compound, symmetry, system, functional, formation energy [eV per atom]
MgZn2P2, P-3m1, -, r2SCAN+rVV10, -0.48
HgZn15Ti16O48, R3, -, r2SCANh, -2.63
RbNi2S2, I4/mmm, -, DFT-r2SCAN, -0.73
CsDy5S8, C2/m, -, r2SCAN+rVV10, -2.35
Hf2ZrC2, C2/m, -, DFT-r2SCAN, -0.92
K2Cu2SnTe4, Ibam, -, r2SCAN+rVV10, -0.54
TiCu6Zn, C2/m, -, r2SCAN+rVV10, -0.08
NaCu2NbS4, Ama2, -, r2SCAN+rVV10, -0.87
Sr23Ni24VO72, P1, -, r2SCAN+U, -1.84
Nb4AlC3, P6_3/mmc, spin-restricted, DFT-r2SCAN, -0.65
V16Se15S, Fmm2, -, DFT-r2SCAN, -1.07
Ca2MgPt3, R-3m, -, DFT-r2SCAN, -0.98
Sr4Ru4O11, Pm, -, DFT-r2SCAN, -1.95
InAlP2, P-4m2, -, r2SCANh, -0.57
SrCa3Ni4(SO4)8, C2, -, DFT-PBEsol, -1.73
VNi6Al, P6_3/mmc, -, DFT-r2SCAN, -0.34